SnCuO2(100) slab in P4/nmm, tetragonal, thickness t = 5.7 Å by PBEsol => average nearest-neighbor distance ⟨dNN⟩ 2.024 Å, film thickness (nucleus to nucleus) 3.953 Å, shortest interatomic contact 1.884 Å
bcc Mo(110) slab, thickness t = 8.9 Å by PBEsol => average nearest-neighbor distance ⟨dNN⟩ 2.635 Å, film thickness (nucleus to nucleus) 6.468 Å, shortest interatomic contact 2.635 Å
Ga2BAsSb2(100) slab in Imm2, orthorhombic, thickness t = 5.9 Å by PBEsol => average nearest-neighbor distance ⟨dNN⟩ 2.280 Å, film thickness (nucleus to nucleus) 4.621 Å, shortest interatomic contact 2.043 Å
TiO2(B) in C2/m, (001) surface, 12.5 Å film by PBEsol => average nearest-neighbor distance ⟨dNN⟩ 1.851 Å, film thickness (nucleus to nucleus) 10.87 Å, shortest interatomic contact 1.775 Å
ZnGePAs(11-20) slab in R3m, rhombohedral, thickness t = 3.9 Å by PBEsol => average nearest-neighbor distance ⟨dNN⟩ 2.281 Å, film thickness (nucleus to nucleus) 2.600 Å, shortest interatomic contact 2.237 Å
LaGa2, (10-11) film, about 9 Å thick, with Li for the outermost Ga by PBE => average nearest-neighbor distance ⟨dNN⟩ 2.794 Å, out-of-plane distance between the outermost atoms 7.715 Å, shortest interatomic distance between a substituted site and the remainder of the film 2.636 Å
rock-salt KF(001) slab, thickness t = 8.1 Å by PBE => average nearest-neighbor distance ⟨dNN⟩ 2.690 Å, film thickness (nucleus to nucleus) 5.399 Å, shortest interatomic contact 2.682 Å
CdZnTe2 in Cm, (010) surface, 8.8 Å film by r²SCAN => average nearest-neighbor distance ⟨dNN⟩ 2.656 Å, film thickness (nucleus to nucleus) 7.315 Å, shortest interatomic contact 2.588 Å
MgZnO2 in P3m1, (11-20) surface, 8.2 Å film by PBE => average nearest-neighbor distance ⟨dNN⟩ 1.944 Å, film thickness (nucleus to nucleus) 6.645 Å, shortest interatomic contact 1.886 Å
BP, thin film exposing the (110) face, ≈10 Å thick, P → Sb substitution at the outermost P sites by PBEsol => average nearest-neighbor distance ⟨dNN⟩ 1.955 Å, out-of-plane distance between the outermost atoms 9.150 Å, shortest interatomic distance between a substituted site and the remainder of the film 2.164 Å
CdCoF4 in Cmmm, (010) surface, 3.5 Å film by PBEsol => average nearest-neighbor distance ⟨dNN⟩ 2.069 Å, film thickness (nucleus to nucleus) 2.374 Å, shortest interatomic contact 2.040 Å
Na3PS4 in I-43m, (001) surface, 6.9 Å film by PBEsol => average nearest-neighbor distance ⟨dNN⟩ 2.336 Å, film thickness (nucleus to nucleus) 6.133 Å, shortest interatomic contact 2.046 Å
Sb2Se3 in Pnma, orthorhombic, 2D form, number of layers: 4 by PBE+D3(BJ) => average nearest-neighbor distance ⟨dNN⟩ 2.680 Å, out-of-plane distance between the outermost atoms 22.89 Å, average interlayer distance d 5.892 Å
Sr2MgWO6(100) slab in I4/m, tetragonal, thickness t = 8.2 Å by r²SCAN => average nearest-neighbor distance ⟨dNN⟩ 1.987 Å, film thickness (nucleus to nucleus) 7.787 Å, shortest interatomic contact 1.806 Å
TiTaSi4(010) slab in P21/m, monoclinic, thickness t = 7.2 Å by PBE => average nearest-neighbor distance ⟨dNN⟩ 2.480 Å, film thickness (nucleus to nucleus) 5.637 Å, shortest interatomic contact 2.375 Å
marcasite-type RuSb2 in Pnnm, (010) surface, 10.0 Å film by r²SCAN => average nearest-neighbor distance ⟨dNN⟩ 2.590 Å, film thickness (nucleus to nucleus) 8.750 Å, shortest interatomic contact 2.507 Å